[HSE06+SOC] InAs0.875P0.125/InAs0.125P0.875 heterojunction, (001) orientation, at the in-plane lattice constant of InP: electron barrier from the first layer into the second = 0.349 eV, hole barrier from the first layer into the second = 0.438 eV, calculated first layer's gap = 0.447 eV, calculated second layer's gap = 1.23 eV
[r2SCAN] Bi on ZnSe(001): interface energy = 0.633 J/m²
[r2SCAN] copper(I) tetracyanoborate [P-43m]: electronic permittivity by r2SCAN = 3.12
[r2SCAN+rVV10] LuIr2(110) on InP(110) (remark: this method failed a lab check: work of separation): work of separation = 2.74 J/m²
[r2SCAN+rVV10] Zr5Te6(10-10) on NaYS2(0001) (remark: this method failed a lab check: work of separation): work of separation = 0.284 J/m²
[r2SCAN+rVV10 with HSE06 band edges] ScAlN2(010) [wurtzite (10-10)]/SrN6(011) heterojunction: valence offset (film less substrate) = 1.49 eV, conduction offset (film less substrate) = 0.785 eV
[r2SCAN+rVV10] ScN(100) on CuInO2(01-12): work of separation = 1.92 J/m², shortest distance across = 2.10 Å, interface dipole = -1.01 eV
[r2SCAN+rVV10 with HSE06 band edges] ZrSe2/PtSTe heterobilayer (remark: unreliable, as it has next to no gap): electron barrier from the lower sheet into the upper = -0.955 eV
[r2SCAN+rVV10 with HSE06 band edges] Se(10-10)/WSe2(0001) heterojunction: valence offset (film less substrate) = -0.250 eV, conduction offset (film less substrate) = -0.0903 eV
[r2SCAN+rVV10 with HSE06 band edges] ilmenite-type CaSnO3(01-12)/Si(110) heterojunction: valence offset (film less substrate) = -3.46 eV, conduction offset (film less substrate) = 0.228 eV
[r2SCAN+rVV10 with HSE06 band edges] Fd-3m Ge(110) on P63/mmc AgCoO2(10-10): valence offset (film less substrate) = 1.76 eV, conduction offset (film less substrate) = -0.363 eV
[r2SCAN+rVV10] rhombohedral InSe(0001) on CaGa2As2(20-25): work of separation = 0.292 J/m², shortest distance across = 2.72 Å, interface dipole = 0.586 eV
[r2SCAN+rVV10] I4/mcm Zr2Ni(110) on Fm-3m Be2C(111) (remark: this method failed a lab check: work of separation): work of separation = 2.34 J/m²
[r2SCAN+rVV10] I4/mcm CuAl2(101) on P21/m HfSe3(101): shortest distance across = 2.34 Å, interface dipole = -0.808 eV
[r2SCAN+rVV10 with HSE06 band edges] InSe(0001) [P6_3/mmc]/Bi2Se3(0001) heterojunction: valence offset (film less substrate) = 0.112 eV, conduction offset (film less substrate) = 1.01 eV
[r2SCAN+rVV10] P-421c Pd4Se(001) on I-42d MgGeAs2(001): shortest distance across = 2.38 Å, interface dipole = 0.194 eV
[r2SCAN+rVV10 with HSE06 band edges] TiS2(0001) covered by Sm(0001) (remark: this method failed a lab check: a barrier's change between two metals on one substrate; 4f levels left out): electron barrier = 0.238 eV, hole barrier = 0.377 eV
[r2SCAN+rVV10] CrB(010) on TiCoSb(100): shortest distance across = 2.01 Å, interface dipole = 0.232 eV
[r2SCAN+rVV10 with HSE06 band edges] tetragonal HfO2(100)/Zn2SnO4(010) [spinel (110)] heterojunction, coincidence cell 3: valence offset (film less substrate) = -1.19 eV, conduction offset (film less substrate) = 2.30 eV
[r2SCAN+rVV10] Pt(100) on LaS(100): work of separation = 3.19 J/m², shortest distance across = 2.68 Å, contact potential = 3.76 eV
[r2SCAN+rVV10 with HSE06 band edges] hexagonal CdS(10-10)/BaTe3(100) heterojunction: valence offset (film less substrate) = -0.804 eV, conduction offset (film less substrate) = 0.00441 eV
[r2SCAN] a-SiO2/(Ac,Ga)Ox/a-HfO2 (Ac:Ga = 75:25 in the interlayer) (remark: a learned potential made the glass): added thickness = 3.02 Å, energy per cation from its crystalline oxide = -0.549 eV
[r2SCAN+rVV10 with HSE06 band edges] Li2AgSb(110)/GaAs(110) heterojunction: valence offset (film less substrate) = 0.937 eV, conduction offset (film less substrate) = 0.296 eV
[r2SCAN+rVV10] I4/mmm In(101) on Fm-3m LaH2(111): work of separation = 1.38 J/m², shortest distance across = 2.87 Å, contact potential = 1.41 eV